DFT results

When triclinic C10H6Se2 in P-1, #2 ((001)-plane biaxial strain: +1%) is calculated with DFT-r2SCAN, the calculated minimum vertical band gap is 2.634 eV.
We ran DFT-r2SCAN on monoclinic ordered Si1.5Ge0.5C3 in Cm, #8 (uniaxial ε_[100] = +2.4%, ε⊥ = 0) and found that its calculated minimum vertical band gap is 1.121 eV.
When tetragonal CClN in I4mm, #107 (3 GPa) is calculated with DFT-r2SCAN, the calculated minimum vertical band gap is 5.163 eV.
We ran vdW-DF-cx on MgSn2ZnO4 in Imm2 and found that its calculated minimum vertical band gap is 1.652 eV.
We ran GW (G0W0@r²SCAN) on monoclinic Cd4Mg2S3Se2Te in Cm, #8 (+1.8% [100]/[010] shear strain) and found that its calculated minimum vertical band gap is 2.205 eV.
We ran TPSSh on rhombohedral AsF6Rh in R-3, #148 and found that its calculated minimum vertical band gap is 2.791 eV.
When gamma-selenium dioxide is calculated with HSEsol, the calculated minimum vertical band gap is 5.181 eV.
We ran SCAN on tetragonal AuO2SeTl5 in P4/mmm, #123 (lattice parameters set to Cs5AuO2Se values) and found that its calculated minimum vertical band gap is 0.237 eV.